Computed values

Calculations on cubic Mg2Pd6B (magnesium palladium boride) (Fm-3m, #225) with r2SCAN yield a reflectivity at 450 nm of 60 %, a reflectivity at 550 nm of 63 %, a reflectivity at 633 nm of 63 % and a reflectivity at 650 nm of 63 %.
Calculations on hexagonal intermetallic Mg2IrIn (P63/mmc, #194) with r2SCAN yield a reflectivity at 450 nm of 50 %, a reflectivity at 550 nm of 54 %, a reflectivity at 633 nm of 51 % and a reflectivity at 650 nm of 51 %.
Calculations on orthorhombic intermetallic CaAg2GaAl (Imm2, #44) with r2SCAN yield a reflectivity at 450 nm of 59 %, a reflectivity at 550 nm of 68 %, a reflectivity at 633 nm of 62 % and a reflectivity at 650 nm of 63 %.
Calculations on tetragonal intermetallic CaPd14Bi (P4/mmm, #123) with r2SCAN yield a reflectivity at 450 nm of 57 %, a reflectivity at 550 nm of 62 %, a reflectivity at 633 nm of 65 % and a reflectivity at 650 nm of 66 %.